- TaTiRu2 (P4/mmm), -1.5% biaxial strain in the (100) plane: GGA-PBEsol DOS near EF (about ±0.2 eV) 0.766 states/eV per atom, total energy per atom referenced to zero strain 7.134 meV/atom, mean biaxial stress (tension positive) -4.512 GPa
- intermetallic SrInBi (P63/mmc, No. 194), using the SrAgBi cell parameters: GGA-PBE DOS near EF (about ±0.2 eV) 0.582 states/eV per atom
- NiAs-type titanium monoarsenide: r²SCAN DOS near EF (about ±0.2 eV) 0.792 states/eV per atom, Fermi-surface average of vF 2.779 10⁵ m/s
- intermetallic MnFe2 (P-3m1, No. 164), (0001) in-plane biaxial strain of -4.5%: r²SCAN DOS near EF (about ±0.2 eV) 1.521 states/eV per atom, Fermi-surface average of vF 3.112 10⁵ m/s, total energy per atom referenced to zero strain 104.9 meV/atom, mean biaxial stress (tension positive) -40.14 GPa